First-principles data

substitutional I on one Al site 4.7 Å below the Al-terminated θ-CuAl₂(001) surface
functional: RPBE on rescaled rev-vdW-DF2 geometries
remark: the same calculation in rev-vdW-DF2 missed its lab check on pure metals; run without spin, though it may be magnetic
substitution energy ΔE_sub (I source: HI gas minus 0.5 H₂, Al sink: solid Al): 2.79 eV

Pt substituting for one Rh atom at a depth of 0.2 Å in Al/Rh-terminated RhAl(110)
functional: rev-vdW-DF2
remark: this method missed its lab check on pure metals
energy to replace one rhodium atom with platinum using the elemental solids as reservoirs: -0.46 eV
solute segregation energy (zero at the corresponding site 4.3 Å deep, negative where this site is more stable): -0.74 eV

substitutional Ag at a top-layer Si site of the Si-terminated IrSi(011) surface, lattice parameters b < a < c
functional: r2SCAN+rVV10 on rescaled rev-vdW-DF2 geometries
remark: the same calculation in rev-vdW-DF2 missed its lab check on pure metals
energy to replace one silicon atom with silver using the elemental solids as reservoirs: 2.07 eV

germanium incorporated substitutionally at one lattice site 3.4 Å into ferromagnetic nickel from its (100) surface
functional: BEEF-vdW on rescaled rev-vdW-DF2 geometries
remark: the same calculation in rev-vdW-DF2 missed its lab check on pure metals
substitution energy of Ge for Ni relative to solid Ge and ferromagnetic bulk Ni: -0.79 eV
solute segregation energy (zero at the corresponding site 5.2 Å deep, negative where this site is more stable): 0.03 eV

substitutional Sb impurity at a lattice site 3.9 Å beneath the (100) surface of Pd
functional: r2SCAN+rVV10 on rescaled rev-vdW-DF2 geometries
remark: the same calculation in rev-vdW-DF2 missed its lab check on pure metals
formation energy of substitutional Sb at the Pd site relative to SbH₃(g) − 3/2 H₂(g) and Pd(s): -3.52 eV

substitutional Br on one Al site 4.0 Å below the Al-terminated Al₃Ta(110) surface
functional: r2SCAN+rVV10 on rescaled rev-vdW-DF2 geometries
remark: the same calculation in rev-vdW-DF2 missed its lab check on pure metals
substitution energy ΔE_sub (Br source: HBr gas minus 0.5 H₂, Al sink: solid Al): 4.33 eV

substitutional Mg impurity at a lattice site 1.8 Å beneath the (100) surface of Cu
functional: rev-vdW-DF2
remark: this method missed its lab check on pure metals
energy to replace one copper atom with magnesium using the elemental solids as reservoirs: -0.15 eV
solute segregation energy (zero at the corresponding site 5.4 Å deep, negative where this site is more stable): -0.02 eV

Mo in place of one Ti atom 4.0 Å below the Al-terminated Al3Ti(110) surface
functional: BEEF-vdW on rescaled rev-vdW-DF2 geometries
remark: the same calculation in rev-vdW-DF2 missed its lab check on pure metals
energy to replace one titanium atom with molybdenum using the elemental solids as reservoirs: 0.08 eV

Si in place of one Ti atom 1.0 Å below the Si-terminated C49-TiSi2(021) surface, axes a < c < b
functional: rev-vdW-DF2
remark: this method missed its lab check on pure metals; the real surface would probably be partly covered by its own adatoms
energy to replace one titanium atom with silicon using the elemental solids as reservoirs: 2.72 eV

substitutional Ta on one Si site 3.1 Å below the Si-terminated PtSi(011) surface, lattice parameters b < a < c
functional: r2SCAN+rVV10 on rescaled rev-vdW-DF2 geometries
remark: the same calculation in rev-vdW-DF2 missed its lab check on pure metals
energy to replace one silicon atom with tantalum using the elemental solids as reservoirs: 1.58 eV
solute segregation energy (zero at the corresponding site 5.1 Å deep, negative where this site is more stable): -0.36 eV

S_W in WSi₂(112) (tetragonal, Si-terminated, site depth 1.2 Å), S displaced from the lattice site after relaxation
functional: BEEF-vdW on rescaled rev-vdW-DF2 geometries
remark: the same calculation in rev-vdW-DF2 missed its lab check on pure metals; metastable, as the impurity lies over 1 eV lower away from the site
formation energy of substitutional S on the W site relative to H₂S(g) − H₂(g) and W(s): 2.41 eV
solute segregation energy (zero at the corresponding site 5.1 Å deep, negative where this site is more stable): -2.03 eV

Ru_Mo in MoSi₂(112) (tetragonal, Si-terminated, site depth 1.1 Å)
functional: BEEF-vdW on rescaled rev-vdW-DF2 geometries
remark: the same calculation in rev-vdW-DF2 missed its lab check on pure metals
energy to replace one molybdenum atom with ruthenium using the elemental solids as reservoirs: -0.34 eV
solute segregation energy (zero at the corresponding site 5.0 Å deep, negative where this site is more stable): -0.38 eV

substitutional Mg impurity at a lattice site 3.8 Å beneath the (100) surface of Ir
functional: r2SCAN+rVV10 on rescaled rev-vdW-DF2 geometries
remark: the same calculation in rev-vdW-DF2 missed its lab check on pure metals; the real surface reconstructs, unlike this one
energy to replace one iridium atom with magnesium using the elemental solids as reservoirs: -0.68 eV

Pt substituting for one Co atom at a depth of 0.9 Å in Co/Si-terminated CoSi(100)
functional: r2SCAN+rVV10 on rescaled rev-vdW-DF2 geometries
remark: the same calculation in rev-vdW-DF2 missed its lab check on pure metals; the slab may have a lower magnetic state; the clean slab may be magnetic
substitution energy of Pt for Co relative to solid Pt and ferromagnetic bulk Co: -0.31 eV

CoSi₂(111) slab with one Ge atom substituted at the Co site 3.8 Å below its Si-terminated surface
functional: BEEF-vdW on rescaled rev-vdW-DF2 geometries
remark: the same calculation in rev-vdW-DF2 missed its lab check on pure metals; the thin clean slab is slightly more stable with its upper planes slid
substitution energy of Ge for Co relative to solid Ge and ferromagnetic bulk Co: 2.42 eV

substitutional Ge impurity at a lattice site 1.4 Å beneath the (100) surface of Mo
functional: BEEF-vdW on rescaled rev-vdW-DF2 geometries
remark: the same calculation in rev-vdW-DF2 missed its lab check on pure metals; run without spin, though it may be magnetic
energy to replace one molybdenum atom with germanium using the elemental solids as reservoirs: 0.43 eV
solute segregation energy (zero at the corresponding site 4.6 Å deep, negative where this site is more stable): -0.01 eV

P substituting for one Ru atom 0.8 Å beneath the stepped Ru(101̄5) surface
functional: RPBE on rescaled rev-vdW-DF2 geometries
remark: the same calculation in rev-vdW-DF2 missed its lab check on pure metals
formation energy of substitutional P at the Ru site relative to PH₃(g) − 3/2 H₂(g) and Ru(s): -1.01 eV
solute segregation energy (zero at the corresponding site 3.9 Å deep, negative where this site is more stable): -1.68 eV

titanium substituted for one aluminum atom 2.7 Å beneath the aluminum-terminated (110) surface of gamma TiAl, indices given with respect to the four-atom unit cell
functional: BEEF-vdW on rescaled rev-vdW-DF2 geometries
remark: the same calculation in rev-vdW-DF2 missed its lab check on pure metals
energy to replace one aluminum atom with titanium using the elemental solids as reservoirs: 1.00 eV
solute segregation energy (zero at the corresponding site 5.5 Å deep, negative where this site is more stable): 0.05 eV

Sn on Ta's site in amorphous Ta36Si14N50, mean over sites
functional: PBEsol on r2SCAN geometries
remark: not checked against measurements; a learned potential made the glass; the glass settled further at some sites; only 1 site gave a value
substitution energy with bulk Sn and bulk Ta as reference states: 3.24 eV

I in place of one Co atom 4.0 Å below the ferromagnetic Co(0001) surface
functional: r2SCAN+rVV10 on rescaled rev-vdW-DF2 geometries
remark: the same calculation in rev-vdW-DF2 missed its lab check on pure metals
substitutional defect formation energy E_f (I source: gaseous HI − ½ H₂, Co sink: ferromagnetic solid Co): 3.28 eV

Hf in place of one Ru atom 1.3 Å below the Al-terminated RuAl(100) surface
functional: r2SCAN+rVV10 on rescaled rev-vdW-DF2 geometries
remark: the same calculation in rev-vdW-DF2 missed its lab check on pure metals
energy to replace one ruthenium atom with hafnium using the elemental solids as reservoirs: 1.30 eV
solute segregation energy (zero at the corresponding site 4.3 Å deep, negative where this site is more stable): 1.19 eV

Ru in place of one Mo atom 2.4 Å below the Si-terminated Mo3Si(110) surface
functional: BEEF-vdW on rescaled rev-vdW-DF2 geometries
remark: the same calculation in rev-vdW-DF2 missed its lab check on pure metals
energy to replace one molybdenum atom with ruthenium using the elemental solids as reservoirs: 0.29 eV
solute segregation energy (zero at the corresponding site 4.1 Å deep, negative where this site is more stable): -0.14 eV

substitutional O impurity at a lattice site 2.2 Å beneath the (110) surface of W, O displaced from the lattice site after relaxation
functional: rev-vdW-DF2
remark: this method missed its lab check on pure metals
formation energy of substitutional O on the W site relative to H₂O(g) − H₂(g) and W(s): 2.98 eV
solute segregation energy (zero at the corresponding site 4.4 Å deep, negative where this site is more stable): -0.09 eV

Ge in place of one Ta atom 3.3 Å below the Si-terminated TaSi2(10-12) surface
functional: RPBE on rescaled rev-vdW-DF2 geometries
remark: the same calculation in rev-vdW-DF2 missed its lab check on pure metals; metastable, as a structure with a displaced host atom lies lower
energy to replace one tantalum atom with germanium using the elemental solids as reservoirs: 3.96 eV
solute segregation energy (zero at the corresponding site 4.2 Å deep, negative where this site is more stable): -0.34 eV

V substituted at the W position in non-crystalline WN, average over sites
functional: RPBE on r2SCAN geometries
remark: not checked against measurements; a learned potential made the glass
substitution energy with bulk V and bulk W as reference states: -1.33 eV

Cu on Ni's site in amorphous Ni50Zr50, mean over sites
functional: PBEsol on r2SCAN geometries
remark: not checked against measurements; a learned potential made the glass; only 2 sites gave a value
substitution energy with bulk Cu and bulk Ni as reference states: 0.70 eV

Ag substituting for one Sc atom at a depth of 2.6 Å in Al/Sc-terminated Al₃Sc(111)
functional: BEEF-vdW on rescaled rev-vdW-DF2 geometries
remark: the same calculation in rev-vdW-DF2 missed its lab check on pure metals
energy to replace one scandium atom with silver using the elemental solids as reservoirs: 2.12 eV
solute segregation energy (zero at the corresponding site 4.9 Å deep, negative where this site is more stable): -0.62 eV

Hf in place of one Nb atom 1.2 Å below the Si-terminated NbSi2(10-12) surface
functional: BEEF-vdW on rescaled rev-vdW-DF2 geometries
remark: the same calculation in rev-vdW-DF2 missed its lab check on pure metals
energy to replace one niobium atom with hafnium using the elemental solids as reservoirs: 0.00 eV
solute segregation energy (zero at the corresponding site 4.1 Å deep, negative where this site is more stable): -0.32 eV

V substituted at the Ta position in non-crystalline Ru₅₀Ta₅₀, average over sites
functional: PBEsol on r2SCAN geometries
remark: not checked against measurements; a learned potential made the glass; only 2 sites gave a value
substitution energy with bulk V and bulk Ta as reference states: 0.34 eV

Al substituting for one Ni atom at a depth of 0.5 Å in Ni/Si-terminated NiSi(111), lattice parameters b < a < c
functional: BEEF-vdW on rescaled rev-vdW-DF2 geometries
remark: the same calculation in rev-vdW-DF2 missed its lab check on pure metals
substitution energy of Al for Ni relative to solid Al and ferromagnetic bulk Ni: 0.37 eV
solute segregation energy (zero at the corresponding site 4.0 Å deep, negative where this site is more stable): -1.41 eV

NiSi₂(111) slab with one Nb atom substituted at the Ni site 0.7 Å below its Si-terminated surface
functional: BEEF-vdW on rescaled rev-vdW-DF2 geometries
remark: the same calculation in rev-vdW-DF2 missed its lab check on pure metals
substitution energy of Nb for Ni relative to solid Nb and ferromagnetic bulk Ni: 1.40 eV

As in place of one N atom 2.1 Å below the TiN(100) surface
functional: r2SCAN+rVV10 on rescaled rev-vdW-DF2 geometries
remark: the same calculation in rev-vdW-DF2 missed its lab check on pure metals
substitution energy (As taken from gaseous AsH3 minus 3/2 H2, N returned to gaseous NH3 minus 3/2 H2): 4.84 eV